Task: estimate the r²SCAN+rVV10 result for Si(OEt)4 adsorbed on Si(100)-(2×1), with one Cl on each dimer atom (coverage 0.85 per nm², intact).
Answer: deformation energy of the substrate 0.00 eV, deformation energy of the adsorbate 0.04 eV, interaction energy between the deformed adsorbate and the deformed surface -0.59 eV and adsorption energy contribution from nonlocal vdW correlation -0.44 eV

Q: What does r²SCAN+rVV10 give for MoOCl₄/a-HfO₂ with 6.7 surface OH groups per nm² (associative (non-dissociative) adsorption at 0.84 nm⁻²) (remark: one small patch, and a learned potential made the glass; at best metastable, as a reacted form is lower in r2SCAN+rVV10; a bond of the surface opens)?
A: The deformation energy of the substrate is 2.38 eV, the deformation energy of the adsorbate is 2.48 eV, the interaction energy between the deformed adsorbate and the deformed surface is -7.02 eV, the adsorption energy contribution from nonlocal vdW correlation is -0.61 eV, the adsorption-induced change in zero-point energy is 0.02 eV and the maximum harmonic frequency of the adsorbate is 987 cm⁻¹.

Task: estimate the r²SCAN+rVV10 result for NO adsorbed on dried amorphous SiO2, with strained, exposed Si and 1.4 free OH per nm² (coverage 0.69 per nm², intact) (remark: one small patch, and a learned potential made the glass; the surface is metastable, as it has a lower form).
Answer: deformation energy of the substrate 0.01 eV, deformation energy of the adsorbate 0.00 eV, interaction energy between the deformed adsorbate and the deformed surface -0.27 eV, adsorption energy contribution from nonlocal vdW correlation -0.13 eV, adsorption-induced change in zero-point energy 0.03 eV and maximum harmonic frequency of the adsorbate 1956 cm⁻¹

Q: What does r²SCAN+rVV10 give for TiCl4 adsorbed on chlorinated α-Al2O3(0001), with 5.1 terminal Cl and 5.1 bridging OH per nm² (coverage 0.73 per nm², intact)?
A: The deformation energy of the substrate is 0.00 eV, the deformation energy of the adsorbate is 0.00 eV, the interaction energy between the deformed adsorbate and the deformed surface is -0.26 eV, the adsorption energy contribution from nonlocal vdW correlation is -0.20 eV, the adsorption-induced change in zero-point energy is 0.01 eV and the maximum harmonic frequency of the adsorbate is 505 cm⁻¹.

Task: estimate the r²SCAN+rVV10 result for Hf(NEtMe)4 adsorbed on Ru(0001), with a quarter layer of O in hcp hollows (2×2) (coverage 0.57 per nm², intact).
Answer: deformation energy of the substrate 0.84 eV, deformation energy of the adsorbate 2.16 eV, interaction energy between the deformed adsorbate and the deformed surface -5.90 eV and adsorption energy contribution from nonlocal vdW correlation -1.60 eV